TiSiC2 (R3m), (11-20) surface, 6.4 Å film | DFT-PBE | electron affinity (EA) 3.48 eV
tetragonal ordered Cd0.5Zn0.5Te(110) (I-42d), 8.9 Å film | HSE06@PBE | calculated minimum direct band gap 2.378 eV